N-covered Al(110) at a coverage of 13.3 N atoms/nm², starting from the clean surface (simulation cell with a 0.90 nm² cross-section parallel to the surface) was studied in r2SCAN+rVV10 (remark: a rebuilt layer, which a real surface needn't reach; this method missed its lab check on level shifts), where its work function equals 3.25 eV and its work function change upon surface modification equals -0.93 eV.
Within r2SCAN+rVV10, V on Nb(110) in pseudomorphic registry (film thickness 1 ML) is found to have a work function of 3.61 eV, a minimum first-layer–substrate Nb distance of 2.62 Å, a QTAIM (Bader) charge per atom of the first layer of 0.07 e, an abs(ms) per atom in the topmost layer, Hirshfeld partitioning of 2.28 μ_B and a surface d-band center vs. EF, top layer of 0.67 eV.
A freestanding 0.72-nm-thick (100)-oriented thin film of Cu (space group Fm-3m) (4-atomic-layer slab, ordered N adsorption on the top side at a coverage of 7.8 × 10¹⁴ atoms/cm²) was studied in PBEsol on rescaled r2SCAN geometries (remark: this method missed its lab check on elements' work functions), where its WF (avg. of top and bottom faces) equals 4.65 eV.
A freestanding 0.45-nm-thick (110)-oriented thin film of W (space group Im-3m) (2 monolayers) was studied in RPBE on rescaled r2SCAN geometries (remark: this method missed its lab check on elements' work functions), where its work function equals 4.43 eV.
Within RPBE on rescaled r2SCAN geometries, a free-standing 0.57 nm diameter [110] nanowire of TiN (space group Fm-3m) (8 atoms per repeat, as Ti4N4) (remark: this method missed its lab check on elements' work functions; counted from a Fermi level inside its gap) is found to have a work function of 3.63 eV.
Within r2SCAN+rVV10, a coherently strained Mo film on a WS₂ monolayer (film thickness 1 ML) is found to have a work function of 4.43 eV, a minimum first-layer–substrate S distance of 2.31 Å, a QTAIM (Bader) charge per atom of the first layer of 0.54 e, an abs(ms) per atom in the topmost layer, Hirshfeld partitioning of 0.00 μ_B and a surface d-band center vs. EF, top layer of -0.40 eV.
Within rev-vdW-DF2, an adlayer of atomic P on Si-terminated MnP-type RhSi(011) (axes b < a < c) (1.58 nm² cell) (remark: at best metastable in rev-vdW-DF2; lies above a mixture of thinner and denser layers in rev-vdW-DF2) is found to have a work function at an adsorbate density of 15.8 nm⁻² of 4.79 eV and a layer-averaged Bader charge of the adsorbates at a surface density of 15.8 nm⁻² of -0.11 e.
Within r2SCAN+rVV10, a single Cs atom on free-standing graphene with a divacancy whose rim is decorated with one H on each of its 4 atoms (adatom at its adsorption site, supercell with 74 sheet atoms) is found to have a work function on the side with the atom of 2.55 eV.